Crystal, Symmetry, System, Method, Density of states within about 0.2 eV of the Fermi level [states/eV per atom]
N2 Se2 V1 W1, "P4mm, tetragonal", on the lattice of SnWN2Se2, PBE+D3(BJ), 0.457